Calculated properties

Formula & Case & Functional & Remark & Result \\
\hline
amorphous InGaZnO4 quenched at 3 K/ps & 24 Zn atoms, pristine, quenched model 6 & DFT-r2SCAN & such values missed their lab check; a learned potential made the glass & site-averaged absolute value of C_Q for ⁶⁷Zn (all Zn sites) 21.0 MHz; ⟨abs(C_Q)⟩ of ⁶⁷Zn over the 16 sites with 4 Zn–O bonds each 21.0 MHz; ⟨abs(C_Q)⟩ of ⁶⁷Zn over the 7 sites with 5 Zn–O bonds each 16.3 MHz \\
amorphous oxide with a metal composition of In:Ga:Zn = 1:3:6 & 42 Zn atoms, pristine, quenched model 5 & HSE06 on r2SCAN geometries & such values missed their lab check; a learned potential made the glass & site-averaged absolute value of C_Q for ⁶⁷Zn (all Zn sites) 20.9 MHz; ⟨abs(C_Q)⟩ of ⁶⁷Zn over the 32 sites with 4 Zn–O bonds each 20.7 MHz; ⟨abs(C_Q)⟩ of ⁶⁷Zn over the 9 sites with 5 Zn–O bonds each 17.2 MHz \\
amorphous Ga-Zn mixed oxide with a molar Ga-to-Zn ratio of 5:1 & 12 Zn atoms, pristine, quenched model 7 & DFT-r2SCAN & such values missed their lab check; a learned potential made the glass & site-averaged absolute value of C_Q for ⁶⁷Zn (all Zn sites) 22.9 MHz; ⟨abs(C_Q)⟩ of ⁶⁷Zn over the 8 sites with 4 Zn–O bonds each 21.5 MHz; ⟨abs(C_Q)⟩ of ⁶⁷Zn over the 4 sites with 5 Zn–O bonds each 25.7 MHz \\
amorphous oxide with a metal composition of In:Ga:Zn = 2:3:1 & 12 Zn atoms, pristine, quenched model 5 & DFT-r2SCAN & such values missed their lab check; a learned potential made the glass & site-averaged absolute value of C_Q for ⁶⁷Zn (all Zn sites) 21.1 MHz; ⟨abs(C_Q)⟩ of ⁶⁷Zn over the 8 sites with 4 Zn–O bonds each 23.8 MHz; ⟨abs(C_Q)⟩ of ⁶⁷Zn over the 4 sites with 5 Zn–O bonds each 15.8 MHz \\
amorphous oxide with a metal composition of In:Ga:Zn = 2:1:3 & 36 Zn atoms, pristine, quenched model 3 & HSE06 on r2SCAN geometries & such values missed their lab check; a learned potential made the glass & site-averaged absolute value of C_Q for ⁶⁷Zn (all Zn sites) 23.3 MHz; ⟨abs(C_Q)⟩ of ⁶⁷Zn over the 31 sites with 4 Zn–O bonds each 22.0 MHz \\